First-principles data

crystal, symmetry, functional, compression modulus [GPa]
RbCaSb (rubidium calcium antimonide), "P4/nmm, No. 129", r2SCAN, 19
TbZrSb (terbium zirconium antimonide), "I4/mmm, No. 139", r2SCAN+rVV10, 87
Bi25GaO39 (bismuth gallium oxide), "P1, No. 1", r2SCAN, 49
KPd2Sn, R-3m, r2SCAN, 39
lanthanum dititanate, "Cmc21, No. 36", r2SCAN, 141
BaPdAs2 (barium palladium arsenide), "Cmcm, No. 63", r2SCAN, 71
half-Heusler lithium zinc nitride, -, r2SCAN+rVV10, 132
intermetallic MgPt3, "Pm-3m, No. 221", r2SCAN, 205